Calculated properties

L12 PtCu3, (111) surface plane, 6.5 Å film / MEAM (force field) / surface formation energy: 1.39 J/m²
cubic ZrCaO3 (Pm-3m, #221), Nb_Zr center, 12.5% Nb / AM05 (remark: doubtful) / net μ_spin per cell: 0.333 Bohr magnetons / highest spin moment of any atom: 0.094 Bohr magnetons
phenacite-type Ge3N4, neutral V_Ge center, 28-atom cell / HSE06 (remark: doubtful: the step to a band edge, which was taken from another method's bands, may not hold here) / calculated largest energy gap near the Fermi level: 1.145 eV / calculated electronic gap between occupied and empty levels: 0.000 eV
TaWMo3 (Cm) / GGA-PBEsol / shortest interatomic contact: 2.694 Å
VZr3N4 (Cmmm, #65) / GGA-PBEsol / mean atomic volume: 11.1 Å^3/atom
CoO, (001) film, about 12 Å thick, with Mn for the outermost Co / LDA / mean density of states in a window of roughly ±0.2 eV centred on EF: 1.382 states/eV per atom / spin polarisation in the vicinity of the Fermi level: -51.03 % / highest spin moment of any atom: 4.057 Bohr magnetons
TaTiSi2 (P-6m2, #187) / PET-OMAD-S (machine-learned potential) / VRH shear modulus G: 72.63 GPa / Young's modulus (Voigt–Reuss–Hill average): 189.5 GPa / VRH Poisson's ratio: 0.305 / longitudinal wave velocity of the polycrystalline aggregate: 5.750 km/s / transverse wave speed cT in a polycrystalline solid: 3.046 km/s / Debye temperature from elastic constants: 410.0 K
anhydrite (CaSO4) (Cmcm), (100) surface, 10.5 Å film / r²SCAN / mean NN distance: 1.623 Å / geometric slab thickness excluding atomic radii: 9.298 Å / shortest interatomic contact: 1.457 Å